At the PBE level, Hf2ZrNbO8 (Pmm2, #25) (-1.5% (001) biaxial strain) shows a mean atomic volume of 10.9 Å3/atom.
At the PBE level, fluorite-type PtIn2 shows a formation energy per atom of -0.47 eV per atom.
According to LDA, YCd4PO4 (P4/mmm, #123) (+1.6% (001) biaxial strain) has a mean atomic volume of 16.1 Å3/atom.
At the MACE-MPA-0 (machine-learned potential) level, LaYSe3 (P3m1, #156) shows a mean atomic volume of 28.9 Å3/atom.
According to LDA (VWN), CoPdCu (P-3m1, #164) has a theoretical band-gap energy of 0.00 eV.
At the PBE level, KCrSe2 (R-3m, #166) (ε_biax = +1.5% in the (0001) plane, all other strains zero) shows a theoretical band-gap energy of 0.90 eV.
According to PBEsol, cubic BaNbO3 has a theoretical band-gap energy of 0.00 eV.
According to PBE, Cd2SSe (P3m1, #156) (under uniaxial strain of +3% in the [0001] direction) (remark: doubtful) has a mean electronic dielectric constant ε∞ of 7.476.